DFT results

* Sc₄ZnC₂S in P6̄m2, no. 187: DFT (r2SCAN) electric field gradient Vzz at Zn -3.69 ×10²¹ V/m², asymmetry parameter of the electric field gradient at Zn 0.00, modulus of the zinc nuclear quadrupole coupling e²Qq/h 10.9 MHz, maximum zinc nuclear quadrupole resonance (NQR) frequency 3.26 MHz, electric field gradient Vzz at C 0.48 ×10²¹ V/m², asymmetry parameter of the electric field gradient at C 0.00
* SrYTe₂ in R3̄m, no. 166: r2SCAN+rVV10 electric field gradient Vzz at Sr -0.52 ×10²¹ V/m², asymmetry parameter of the electric field gradient at Sr 0.00, modulus of the strontium nuclear quadrupole coupling e²Qq/h 3.84 MHz, maximum strontium nuclear quadrupole resonance (NQR) frequency 0.640 MHz, electric field gradient Vzz at Y -0.33 ×10²¹ V/m², asymmetry parameter of the electric field gradient at Y 0.00
* FrPu₂Cl₆ in C2/m, no. 12: r2SCAN+U electric field gradient Vzz at Fr -4.09 ×10²¹ V/m², asymmetry parameter of the electric field gradient at Fr 0.96
* Zr3Ni2Cu4 in P-62m: DFT (r2SCAN) electric field gradient Vzz at Zr -3.39 ×10²¹ V/m², asymmetry parameter of the electric field gradient at Zr 0.23, modulus of the zirconium nuclear quadrupole coupling e²Qq/h 14.4 MHz, maximum zirconium nuclear quadrupole resonance (NQR) frequency 4.28 MHz, electric field gradient Vzz at Ni 6.10 ×10²¹ V/m², asymmetry parameter of the electric field gradient at Ni 0.00